According to DFT (r2SCAN), Zn₃PtLa (101) in Cmcm (half a plane of LaPtZn termination above Zn) has a surface energy of 1.3 J/m².
At the DFT (r2SCAN) level, Re₄PrSi₂ (110) in Cmmm (half a plane of Pr termination above Re) shows a surface energy of 2.7 J/m².
According to DFT (r2SCAN), BiOSe (112) in I4/mmm (Bi termination above Se) has a surface energy of 0.4 J/m².
According to DFT (r2SCAN), Ga₂RhSc (021) in Cmcm (Sc termination above Ga) has a surface energy of 1.5 J/m².
At the DFT (r2SCAN) level, Zn₄Ba₃Ge₄ (010) in Immm (Zn4Ba3Ge4 termination above Zn4Ba3Ge4) shows a surface energy of 0.8 J/m².
At the r2SCAN+rVV10 level, the (1-11) surface of C18H36La2O18S6 in P-1 (ending in HO (out of CH3O2S) over 2 H, C, CH, O, HOS, CO, CH2OS (out of CH3O2S) and H) shows a surface energy of 0.3 J/m².
At the r2SCAN+rVV10 level, Zn₂CdMg₂Se₅ (100) in Imm2 (Zn2CdMg2Se5 termination above Zn2CdMg2Se5) shows a surface energy of 0.6 J/m².
At the DFT (r2SCAN) level, α-lanthanum disulfide (100) in P2₁/c (S termination above La) shows a surface energy of 0.6 J/m².
At the DFT (r2SCAN) level, YB₂C₂ (101) in P4/mbm (half a plane of Y termination above BC) shows a surface energy of 1.9 J/m².
At the r2SCAN+rVV10 level, Sb₂TeSe₂ (011̄8) in R3̄m (Se termination above Sb) shows a surface energy of 0.3 J/m².
At the DFT (r2SCAN) level, CdNi₄Lu (100) in F4̄3m (half a plane of Lu termination above 2 Ni) shows a surface energy of 2.0 J/m².
At the DFT (r2SCAN) level, MoZnMg₂N₄ (110) in I4̄2m (half a plane of Mg termination above N) shows a surface energy of 1.5 J/m².
According to DFT (r2SCAN), Be₂Ge₂AsP₃ (001) in C2 (half a plane of As termination above Be) has a surface energy of 1.2 J/m².
At the DFT (r2SCAN) level, alpha-PtZr (010) (Zr termination above Pt) shows a surface energy of 1.7 J/m².
According to DFT (r2SCAN), In₂Zn₂O₅ (112̄0) in R3m (In2Zn2O5 termination above In2Zn2O5) has a surface energy of 0.9 J/m².
At the DFT (r2SCAN) level, the (401̄) face of FeCr₂S₄ (iron chromium sulfide) in C2/m (half a plane of Fe termination above S) shows a surface energy of 0.7 J/m².
According to r2SCAN+U, β-cobalt tetraborate (100) (O termination above B) has a surface energy of 0.9 J/m².
According to DFT (r2SCAN), Ni₂Mg₂La (001) in C2/m (Mg termination above Ni) has a surface energy of 1.0 J/m².
At the DFT (r2SCAN) level, Sn₂AuPtBa (001) in P4/nmm (half a plane of Au termination above Sn) shows a surface energy of 0.9 J/m².
At the DFT (r2SCAN) level, the (010) surface of Ba2ZnO3 in C2/c (ending in 2 Ba over 2 O) shows a surface energy of 0.6 J/m².
According to DFT (r2SCAN), Li₂Ag₄P₆O₁₈·2H₂O (100) in P1̄ (AgO₂ termination above H) has a surface energy of 0.3 J/m².
At the r2SCAN+rVV10 level, ScLaSb (101) in I4/mmm (half a plane of Sc termination above La) shows a surface energy of 1.3 J/m².
At the DFT (r2SCAN) level, TaCsB₂O₆ (110) in Pmn2₁ (BO₂ termination above 2 O) shows a surface energy of 0.9 J/m².
At the r2SCAN+U+rVV10 level, V₂Te₂O₇F₂ (010) in P1̄ (O termination above F) shows a surface energy of 0.3 J/m².
At the DFT (r2SCAN) level, NiYB₄ (111) in I4/mmm (3 B termination above 4 B) shows a surface energy of 1.9 J/m².
At the DFT (r2SCAN) level, orthorhombic silver(II) fluoride (010) (F termination above Ag) shows a surface energy of 0.6 J/m².
According to DFT (r2SCAN), rock-salt cesium fluoride (110) (half a plane of CsF termination above CsF) has a surface energy of 0.2 J/m².
At the DFT (r2SCAN) level, Ti₈C₂N₃ (110) in C2/m (2 Ti termination above CN) shows a surface energy of 2.6 J/m².
At the DFT (r2SCAN) level, the (01-2) surface of Y4Zr3O12 in P-1 (ending in 3 O over O) shows a surface energy of 1.0 J/m².
At the DFT (r2SCAN) level, MoTbO₄F (102̄) in P2₁/c (O termination above F and 2 O) shows a surface energy of 0.5 J/m².
At the DFT (r2SCAN) level, SmSeO₃Cl (101) in Pnma (O termination above Se) shows a surface energy of 0.5 J/m².
According to DFT (r2SCAN), the (001) surface of Zr3Fe in C2/m (ending in Zr over Zr and Fe) has a surface energy of 1.7 J/m².